At the GGA-PBEsol level, gold tin bismuth antimonide (Au₃SnBiSb) in Cmcm, orthorhombic (remark: doubtful: the cell and its end members may not have kept one structure) shows a ΔE_mix vs. I4/mmm Au₃SnSb₂ and I4/mmm Au₃SnBi₂ of 4.736 meV atom⁻¹.